Computed values

MnCo5 [No. 189] by r²SCAN → average QTAIM atomic volume of Mn 10.4 Å3, average QTAIM atomic volume of Co 11.4 Å3
CoPd [No. 51] by r²SCAN → average QTAIM atomic volume of Co 10.9 Å3, average QTAIM atomic volume of Pd 15.4 Å3
NaCaCrCl6 [No. 163] by r2SCAN+U+rVV10 → average QTAIM atomic volume of Na 9.5 Å3, average QTAIM atomic volume of Ca 13.0 Å3, average QTAIM atomic volume of Cr 9.2 Å3, average QTAIM atomic volume of Cl 31.0 Å3
BaSnAs [No. 129] by r2SCAN+rVV10 → average QTAIM atomic volume of Ba 28.1 Å3, average QTAIM atomic volume of Sn 34.5 Å3, average QTAIM atomic volume of As 38.6 Å3
BaMg30MnO32 [No. 123] by r2SCAN+U → average QTAIM atomic volume of Ba 18.1 Å3, average QTAIM atomic volume of Mg 4.6 Å3, average QTAIM atomic volume of Mn 9.1 Å3, average QTAIM atomic volume of O 14.4 Å3
Mg5Ag6Al [No. 71] by r²SCAN → average QTAIM atomic volume of Mg 6.2 Å3, average QTAIM atomic volume of Ag 28.0 Å3, average QTAIM atomic volume of Al 12.5 Å3
Sr6Rh2Sn [No. 71] by r²SCAN → average QTAIM atomic volume of Sr 25.0 Å3, average QTAIM atomic volume of Rh 38.9 Å3, average QTAIM atomic volume of Sn 63.7 Å3
Rh3In2Sn [No. 164] by r²SCAN → average QTAIM atomic volume of Rh 17.9 Å3, average QTAIM atomic volume of In 14.9 Å3, average QTAIM atomic volume of Sn 16.1 Å3
BaPd4P2 [No. 65] by r²SCAN → average QTAIM atomic volume of Ba 26.0 Å3, average QTAIM atomic volume of Pd 17.3 Å3, average QTAIM atomic volume of P 19.6 Å3
CaNiRuP2 [No. 119] by r²SCAN → average QTAIM atomic volume of Ca 12.1 Å3, average QTAIM atomic volume of Ni 12.0 Å3, average QTAIM atomic volume of Ru 16.6 Å3, average QTAIM atomic volume of P 17.2 Å3
ErZn12 [No. 139] by r²SCAN → average QTAIM atomic volume of Er 16.6 Å3, average QTAIM atomic volume of Zn 14.8 Å3
Cs4KZn3F12 [No. 229] by r²SCAN → average QTAIM atomic volume of Cs 30.3 Å3, average QTAIM atomic volume of K 16.8 Å3, average QTAIM atomic volume of Zn 8.7 Å3, average QTAIM atomic volume of F 14.0 Å3
La6SeCl8 [No. 148] by r2SCAN+rVV10 → average QTAIM atomic volume of La 24.0 Å3, average QTAIM atomic volume of Se 30.7 Å3, average QTAIM atomic volume of Cl 29.8 Å3
CoNiIr [No. 12] by r²SCAN → average QTAIM atomic volume of Co 10.0 Å3, average QTAIM atomic volume of Ni 10.3 Å3, average QTAIM atomic volume of Ir 16.1 Å3
CsTaMoO6 [Imma] by r²SCAN → average QTAIM atomic volume of Cs 36.5 Å3, average QTAIM atomic volume of Ta 9.0 Å3, average QTAIM atomic volume of Mo 8.4 Å3, average QTAIM atomic volume of O 14.4 Å3
Ba5In2 [No. 15] by r²SCAN → average QTAIM atomic volume of Ba 40.2 Å3, average QTAIM atomic volume of In 67.0 Å3
HfZr2Au4Sn4 [I-42m] by r²SCAN → average QTAIM atomic volume of Hf 15.4 Å3, average QTAIM atomic volume of Zr 15.6 Å3, average QTAIM atomic volume of Au 28.8 Å3, average QTAIM atomic volume of Sn 26.2 Å3
Ti3Sn [No. 221] by r²SCAN → average QTAIM atomic volume of Ti 14.8 Å3, average QTAIM atomic volume of Sn 29.2 Å3
D019 Ti3In by r²SCAN → average QTAIM atomic volume of Ti 15.2 Å3, average QTAIM atomic volume of In 26.5 Å3
VCrRh6 [P-6m2] by r²SCAN → average QTAIM atomic volume of V 9.1 Å3, average QTAIM atomic volume of Cr 9.5 Å3, average QTAIM atomic volume of Rh 14.8 Å3
Mg2TiPt9 [P4/mmm] by r²SCAN → average QTAIM atomic volume of Mg 4.9 Å3, average QTAIM atomic volume of Ti 8.6 Å3, average QTAIM atomic volume of Pt 18.1 Å3
SrPd2Ge [Pmmn] by r²SCAN → average QTAIM atomic volume of Sr 20.1 Å3, average QTAIM atomic volume of Pd 23.1 Å3, average QTAIM atomic volume of Ge 21.2 Å3
Mg3Pd2Cu [Cmmm] by r²SCAN → average QTAIM atomic volume of Mg 5.6 Å3, average QTAIM atomic volume of Pd 27.0 Å3, average QTAIM atomic volume of Cu 22.7 Å3
Sr2HfRuO6 [Fm-3m] by r²SCAN → average QTAIM atomic volume of Sr 16.4 Å3, average QTAIM atomic volume of Hf 9.5 Å3, average QTAIM atomic volume of Ru 10.2 Å3, average QTAIM atomic volume of O 12.9 Å3